Simulation summary

r²SCAN with spin–orbit coupling gives Co1 Ni2 in Immm a MCA constant of 0.91 MJ/m³, a magnetic anisotropy energy (MAE) of 0.060 meV per magnetic atom, a μ₀H_K of 1.9 T, a dimensionless magnetic hardness (κ) of 0.90 and an upper bound on (BH)_max of 279 kJ/m³.
HSE06 with spin–orbit coupling gives free carriers (electrons) in Br2 H1 La1 in P6$_3$/mmc a highest power factor normalised by the relaxation time at 300 K of 7.6 ×10¹⁰ W/(m K² s), a highest power factor normalised by the relaxation time at 600 K of 30 ×10¹⁰ W/(m K² s) and a highest power factor normalised by the relaxation time at 900 K of 53 ×10¹⁰ W/(m K² s).
HSE06 gives Ca3 N6 Pu2 Ti1 in Cm a computed minimum direct band gap of 1.48 eV.
r²SCAN with spin–orbit coupling predicts that Al1 Co2 Sc3 in P4/mmm has a MCA constant of -0.040 MJ/m³ and a magnetic anisotropy energy (MAE) of -0.013 meV per magnetic atom.
r2SCAN gives Bi1 Ti2 Zr1 in Cmcm (remark: The state that began with all its spins parallel has moments of quite other sizes, and lies 26 meV per spin above this order in r2SCAN, which is far less than in the model. So its spins don't follow the model, and none of these values can be relied on) an AFM ordering temperature (T$_N$) of 179 K, a magnon bandwidth of 352 meV and a velocity of the slowest spin waves of 28 km s⁻¹.
r²SCAN with spin–orbit coupling predicts that Ti5VAu2 in P-4m2 has a MCA constant of 0.21 MJ/m³ and a magnetic anisotropy energy (MAE) of 0.17 meV per magnetic atom.
r²SCAN with HSE06 band edges predicts that the Cl$_{O}$ defect in Ca2 O4 Sn1 in Pbam (4g (0.23, 0.05, 0), in the defect's most favourable growth limit) has a formation energy at the VBM for charge state +1 of -1.38 eV.
r2SCAN gives the 193Ir Mössbauer parameters of Ir2 Mg2 Si1 in C2/c an Ir quadrupole splitting of -5.55 mm/s, an electric field gradient V$_{zz}$ at Ir of -35.6 ×10²¹ V/m² and an EFG asymmetry (Ir) of 0.27.
r²SCAN+U predicts that Mn2 O6 Zn1 in P$\bar{3}$1m has a second-order elastic constant C$_{44}$ of 19.6 GPa.
r2SCAN predicts that Mo2Pd3Pt in Pmm2 has an electric field gradient V$_{zz}$ at Pt of -5.83 ×10²¹ V/m² and an EFG asymmetry (Pt) of 0.47.
r2SCAN gives Au1 Ga2 Ti2 in P4/mbm an electric field gradient V$_{zz}$ at Au of -1.67 ×10²¹ V/m² and an EFG asymmetry (Au) of 0.00.
r2SCAN gives Fe$_{67}$Ta$_5$B$_{22}$C$_6$ metallic glass (at.%) (remark: a learned potential made the glass; the density missed its lab check) an elastic modulus of 167.823 GPa, a mean coordination by solid-angle shells of 11.790 and a mean bond length by solid-angle shells of 2.443 Å.
r²SCAN+rVV10 predicts that P-421c Pd4Se(100) on P-4m2 AlGaAs2(100) [zincblende (110)] has a dipole-induced potential shift at the interface of 0.34 eV.
r2SCAN gives As on C's site next to As on C's site in C in Fd-3m an energy of the lowest-lying structure found with net charge +2 and pair distance 2.52 Å, referenced to the closest pair of -2.19 eV, an energy of the lowest-lying structure found with net charge +2 and pair distance 2.95 Å, referenced to the closest pair of -2.56 eV and an energy of the lowest-lying structure found with net charge +2 and pair distance 3.56 Å, referenced to the closest pair of -2.47 eV.
r2SCAN predicts that Ir1 Se1 Y2 in R$\bar{3}$m has an electric field gradient V$_{zz}$ at Ir of 3.83 ×10²¹ V/m², an EFG asymmetry (Ir) of 0.00, an Ir NQCC (absolute value) of 75.5 MHz and a highest NQR transition frequency for Ir of 37.7 MHz.
r2SCAN predicts that C1 Ga2 La1 Ru2 in P4/mmm has a lowest plasmon frequency of 14.31 eV and a spectral extent of optical hyperbolicity of 0.00 eV.
r²SCAN+rVV10 with HSE06 band edges gives La on Ba's site in BaTe2F10 in C2/c a zero-phonon line for hole capture in charge state -1 of 4.28 eV, a relaxation energy E$_{rel}$ (hole capture, initial charge -1) of 1.38 eV, a mean phonon energy ħω for hole capture at q = -1 of 41 meV, an emission maximum assuming radiative hole capture by a center of charge -1 of 2.90 eV and a luminescence band width at 300 K for capture of a hole by the defect with charge -1 of 0.69 eV.
r2SCAN gives Co3 Cr8 Ni1 S16 in Pmm2 a minimum Ni–S interatomic distance of 2.25 Å, a minimum Co–S interatomic distance of 2.28 Å and a minimum Cr–S interatomic distance of 2.38 Å.
r2SCAN predicts that the 197Au Mössbauer parameters of Au2 Ba8 Pd1 Zn1 in P2/m has an Au quadrupole splitting of 0.23 mm/s, an electric field gradient V$_{zz}$ at Au of 1.96 ×10²¹ V/m² and an EFG asymmetry (Au) of 0.79.
r²SCAN+rVV10 predicts that the 197Au Mössbauer parameters of Au1 Cl1 Te1 in P2$_1$/c has an Au quadrupole splitting of 2.02 mm/s, an electric field gradient V$_{zz}$ at Au of 18.9 ×10²¹ V/m² and an EFG asymmetry (Au) of 0.15.
r2SCAN predicts that NdP3O9 in C2221 has an rms atomic displacement of neodymium per Cartesian direction at 0 K of 0.032 Å, an rms atomic displacement of phosphorus per Cartesian direction at 0 K of 0.042 Å and an rms atomic displacement of oxygen per Cartesian direction at 0 K of 0.064 Å.
r²SCAN with HSE06 band edges gives the Co$_{Mg}$ defect in Ge1 Mg1 O6 Te1 in P$\bar{3}$1c (at the chemical potentials of the host's decomposition phases) a formation energy at the VBM for charge state +3 of -1.77 eV, a formation energy at the VBM for charge state +2 of -1.75 eV, a formation energy at the VBM for charge state +1 of -1.13 eV and a formation energy at the VBM for charge state 0 of 0.65 eV.
r²SCAN with HSE06 band edges predicts that the H$_{i}$ defect in Mg1 O3 Zn2 in Imm2 (at the chemical potential limit most favorable to the defect) has a defect formation energy at mid-gap of 0.64 eV.
r2SCAN gives ordered Sr$_3$In$_{0.5}$Al$_{0.5}$ in I4/mmm a magnetic moment per atom of 0.00 μB per atom.
r²SCAN+rVV10 predicts that Ga1 In1 Se3 Te1 Zn1 in P1 has an rms atomic displacement of zinc per Cartesian direction at 0 K of 0.050 Å, an rms atomic displacement of indium per Cartesian direction at 0 K of 0.042 Å, an rms atomic displacement of gallium per Cartesian direction at 0 K of 0.045 Å, an rms atomic displacement of tellurium per Cartesian direction at 0 K of 0.040 Å and an rms atomic displacement of selenium per Cartesian direction at 0 K of 0.045 Å.
r²SCAN with spin–orbit coupling predicts that Co8 Mg3 Zr1 in P3m1 has a MCA constant of 1.24 MJ/m³, a magnetic anisotropy energy (MAE) of 0.16 meV per magnetic atom, a μ₀H_K of 3.6 T, a dimensionless magnetic hardness (κ) of 1.43 and an upper bound on (BH)_max of 152 kJ/m³.
r2SCAN gives Fe4 Ge2 Yb1 in P4$_2$/mnm a chroma C* of 6.
r²SCAN with spin–orbit coupling gives Al1 Fe1 Zn2 in I$\bar{4}$m2 a m$_L$(Fe) with spins along the c direction of 0.056 μB and an orbital magnetic moment of iron with spins along the a axis of 0.048 μB.
r2SCAN gives the 193Ir Mössbauer parameters of Ga1 Ir1 Mn1 Rh1 in F$\bar{4}$3m an Ir quadrupole splitting of 0.18 mm/s, an electric field gradient V$_{zz}$ at Ir of 1.16 ×10²¹ V/m² and an EFG asymmetry (Ir) of 0.00.
r2SCAN gives Ir1 Rh5 in C2/m an electric field gradient V$_{zz}$ at Ir of -1.07 ×10²¹ V/m², an EFG asymmetry (Ir) of 0.46, an Ir NQCC (absolute value) of 21.1 MHz and a highest NQR transition frequency for Ir of 10.9 MHz.
r2SCAN predicts that Sr8PdPt2 in C2/m has an electric field gradient V$_{zz}$ at Pt of -6.56 ×10²¹ V/m² and an EFG asymmetry (Pt) of 0.25.
r²SCAN with spin–orbit coupling predicts that C1 Fe2 Zn1 in R$\bar{3}$m has a MCA constant of -0.30 MJ/m³ and a magnetic anisotropy energy (MAE) of -0.040 meV per magnetic atom.